NbCr₃ [Immm, #71], on the lattice of VCr3 / DFT (LDA) / DOS near EF (about ±0.2 eV) 0.594 states/eV per atom / average vF 5.529 10⁵ m/s
Ga₅P₄Sb [R3m, #160], at 3 GPa / GFN1-xTB (tight binding) / atomic volume 22.7 A^3/atom
CoCu2 [P-3m1] / OFR2 / DOS near EF (about ±0.4 eV) 0.670 states/eV per atom / electron spin polarization in an energy window around EF -48.62 % / highest spin moment of any atom 1.651 μB
NaInTe₂ [R3̄m, #166] / vdW-DF2 / bulk elastic modulus 22 GPa
MgZn2In2Se6 [P1] / DFT-PBEsol / formation energy -0.68 eV per atom
CsK₄Cl₅ [Immm, #71] / PET-OMat-S (machine-learned potential) (remark: without LO-TO splitting) / top zone-centre optical mode 169 1/cm
ScS [P63/mmc] / hybrid DFT (HSE06) / DOS near EF (about ±0.2 eV) 0.376 states/eV per atom / average vF 5.988 10⁵ m/s
SnCd₅Se₅Te [P3m1, #156] / WC / DOS near EF (about ±0.4 eV) 0.171 states/eV per atom
Mo₅CuAl₂ [P4̄m2, #115] / EAM (force field) / atomic volume 16.3 A^3/atom
CaPbScIn [F4̄3m, #216] / DFT (r2SCAN) / lowest zone-center optical phonon frequency (negative if imaginary) 96.15 1/cm
GeSi3 [P3m1], -2.4% biaxial strain in the (0001) plane / DFT (r2SCAN) / atomic volume 19.9 A^3/atom
PtAgCu₂ [Cmmm, #65] / optB88-vdW / DOS near EF (about ±0.2 eV) 0.318 states/eV per atom / average vF 7.230 10⁵ m/s